Computed values

When a neutral Co monovacancy (V_Co) in Mn₂CoSi (manganese cobalt silicide) in #139 (pure-element reservoirs, 32-atom supercell) is calculated with GGA-PBEsol (remark: doubtful), the energy of formation is 1.07 eV. When a neutral interstitial Cu atom (Cuᵢ) in TiAgF₆ (titanium silver fluoride) in #2 (pure-element reservoirs, 32-atom supercell) is calculated with SevenNet-0 (machine-learned potential), the energy of formation is -2.52 eV. We ran N12 on a neutral Sb monovacancy (V_Sb) (site 2 of 6) in ordered In₀.₅Ga₀.₅Sb in #6 (pure-element reservoirs, 24-atom supercell) and found that its energy of formation is 2.00 eV. When a neutral Bi monovacancy (V_Bi) in intermetallic Pd₆AgBi in #123 (pure-element reservoirs, 32-atom supercell) is calculated with rev-vdW-DF2 (remark: doubtful: it includes the strain energy of another functional's geometry), the energy of formation is 2.16 eV. We ran rev-vdW-DF2 on neutral antisite Mo on the Se sublattice (Mo_Se) (site 2 of 3) in ordered MoSe₁.₅Te₀.₅ in #156 (pure-element reservoirs, 24-atom supercell) and found that its energy of formation is 4.71 eV. When a neutral O vacancy in TlSbTeO6 in P312 (27-atom cell, from the pure elements) is calculated with SevenNet-0 (machine-learned potential), the energy of formation is 2.34 eV. When a neutral Nb monovacancy (V_Nb) (site 2 of 4) in intermetallic Nb₇Mo in #123 (in the niobium-rich limit, using a cell of 32 atoms) is calculated with PET-OMAD-S (machine-learned potential), the energy of formation is 2.67 eV. We ran r²SCAN on neutral antisite Cd on the Pb sublattice (Cd_Pb) (site 4 of 4) in Pb₄CdSe₂Te₃ in #8 (pure-element reservoirs, 30-atom supercell) and found that its energy of formation is 0.23 eV.